Computed values

Task: estimate the r²SCAN+rVV10 result for Ba4In6O13 in Iba2.
Answer: total magnetic moment per atom 0.00 μ_B/atom

Task: estimate the r²SCAN result for Ni4GaGe3 in Cm.
Answer: volume 13.2 A^3/atom

Task: estimate the HSE result for K2SiAs2 in Ibam.
Answer: calculated minimum direct energy gap 2.09 eV and calculated SOC-corrected band gap 1.70 eV

Q: What does r²SCAN give for TiSn4O10 in P-1?
A: The self-trapping energy EST of a hole is 0.27 eV and the hole polaron level depth (ε_pol − E_VBM) is 1.36 eV.